DFT results

We ran HSE on the Si vacancy plus 2 H near the interface of SiO2 on Si(001), structural model 2 (2.7 Å from interface 1 on the Si side) (remark: one site in one model; shallow levels aren't counted) and found that its stable defect charge state q from VBM to CBM of Si is 0.00 e.
We ran HSE on an O vacancy near the interface of Al-doped HfO2/SiO2 on Si(001) (0.5 Å into the amorphous SiO2 from interface 2, the first interface of SiO2 with HfO2) (remark: one site in one model; shallow levels aren't counted) and found that its stable defect charge state q from VBM to CBM of Si is 0.00 e.
We ran TASK on an O vacancy with added NH near the interface of Al2O3 on Si(001) (0.2 Å into the amorphous Al2O3 from interface 1, the upper (001) face of Si against Al2O3) (remark: one site in one model; shallow levels aren't counted) and found that its stable defect charge state q from VBM to CBM of Si is 0.00 e.
We ran HSE on H-decorated N_Si near the (001) Si–HfO2 interface (1.8 Å deep in Si, interface 1, top HfO2/Si(001) interface) (remark: one site in one model; shallow levels aren't counted; includes a wider rearrangement of the stack; its depth differs with its charge) and found that its stable defect charge state q from VBM to CBM of Si is 0.00 e.